{"compound": "Mo₃S₃I", "space_group": "R3̄", "system": "I-site Se, 1 in 4", "method": "r2SCAN meta-GGA", "density of states within about 0.4 eV of the Fermi level [states/eV per atom]": 0.590}
{"compound": "Al₆Ge₅", "space_group": "R3̄c", "system": "Ge-site Ga (6-fold site), 1 in 30", "method": "MACE-MPA-0 (machine-learned potential)", "substitution energy [eV]": 0.25}
{"compound": "SnAlMg₄", "space_group": "P4/mmm", "system": "Al-site Hg, 1 in 4", "method": "OFR2", "density of states within about 0.4 eV of the Fermi level [states/eV per atom]": 0.327}
{"compound": "In₂PdZr", "space_group": "Cmcm", "system": "(001)-oriented surface, 10.4 Å film", "method": "HISS", "density of states within about 0.2 eV of the Fermi level [states/eV per atom]": 0.498}
{"compound": "MoSeTe", "space_group": "P6₃mc", "system": "two-dimensional (2D) nanosheet, 4 layers", "method": "r2SCAN+D3(BJ)", "mean distance to the nearest neighbour [Å]": 2.598, "height between the outermost atoms [Å]": 23.80, "mean spacing of the layers [Å]": 6.782}
{"compound": "LiYPo2", "space_group": "R-3m", "method": "PET-MAD-S 1.6 (machine-learned potential)", "volume [Å³ per atom]": 30.6}
{"compound": "Zn₇Ir₃", "space_group": "C2/m", "system": "(100)-oriented surface, 6.7 Å film", "method": "DFT-LDA", "remark": "doubtful: it includes the strain energy of another functional's geometry", "surface energy [J/m²]": 2.74}
{"compound": "Sc3BiTe2", "space_group": "Immm", "system": "(001) surface, 6.2 Å film", "method": "HSE06 hybrid DFT", "remark": "doubtful: it includes the strain energy of another functional's geometry", "surface energy [J/m²]": 0.70}
{"compound": "SrRbCl₂Br", "space_group": "P4/mbm", "method": "rev-vdW-DF2", "calculated smallest direct gap [eV]": 4.482}
{"compound": "InScY₂N₄", "space_group": "Pmm2", "system": "In-site Cd, 1 in 4", "method": "r2SCAN meta-GGA", "lattice constant a [Å]": 3.359, "lattice constant b [Å]": 4.797, "lattice constant c [Å]": 6.647, "mean distance from the doped site to its 6 nearest neighbours [Å]": 2.423, "change in volume per atom [%]": 0.269}
{"compound": "GaZnIrTi", "space_group": "F4̄3m", "method": "MACE-MPA-0 (machine-learned potential)", "volume [Å³ per atom]": 14.7}
{"compound": "ZrTiFe2", "space_group": "P4/mmm", "system": "neutral Zr vacancy, 32-atom cell", "method": "DFT (PBEsol)", "remark": "doubtful: the average over energy may be far from the value at the Fermi level itself, and can even change the other way", "density of states within about 0.4 eV of the Fermi level [states/eV per atom]": 0.722}
{"compound": "AuCoIr₂La₆", "space_group": "R3", "system": "Au-site Li, 1 in 4", "method": "r2SCAN meta-GGA", "lattice constant a [Å]": 7.239, "lattice constant c [Å]": 20.09, "mean distance from the doped site to its 7 nearest neighbours [Å]": 3.182, "change in volume per atom [%]": 0.423}
{"compound": "TiPt2Ga", "space_group": "Pmmn", "system": "Al substituting for Ga, 1 in 8", "method": "DFT (PBEsol)", "density of states within about 0.4 eV of the Fermi level [states/eV per atom]": 0.572}
{"compound": "Bi₂CuK₃Cs₂", "space_group": "R3m", "method": "PET-OMat-S (machine-learned potential)", "bulk modulus [GPa]": 12}
{"compound": "211 MAX phase AlTa₂C", "system": "(101̄0)-oriented surface, 10.6 Å film", "method": "r2SCAN meta-GGA", "work function [eV]": 4.22}